orthorhombic CrVO4 (Cmcm); r²SCAN+U; electron density of states mass: 2.8 m_e; effective density of conduction states at 300 K: 1.1e+20 per cm³; distance to the next conduction band of its spin: 0.15 eV; hole mass: 3.7 m_e; hole density of states mass: 6.6 m_e; effective density of valence states at 300 K: 4.2e+20 per cm³
orthorhombic PbCdNiO4 (Imma, #74); r²SCAN+U; electron density of states mass: 0.24 m_e; effective density of conduction states at 300 K: 3e+18 per cm³; distance to the next conduction band of its spin: 2.17 eV; hole mass: 2.2 m_e; hole density of states mass: 5.5 m_e; effective density of valence states at 300 K: 3.2e+20 per cm³
CsMgPuTe3 (Cmcm); r²SCAN+rVV10; electron density of states mass: 4.7 m_e; effective density of conduction states at 300 K: 2.5e+20 per cm³; distance to the next conduction band of its spin: 0.02 eV; distance to the conduction bottom of the other spin: 1.49 eV; hole mass: 0.71 m_e; hole density of states mass: 0.77 m_e
monoclinic Sm3IrO7 (Pm, #6); r2SCAN meta-GGA; electron density of states mass: 7.0 m_e; effective density of conduction states at 300 K: 4.6e+20 per cm³; distance to the next conduction band of its spin: 0.19 eV; hole mass: 6.4 m_e; hole density of states mass: 8.2 m_e; effective density of valence states at 300 K: 5.9e+20 per cm³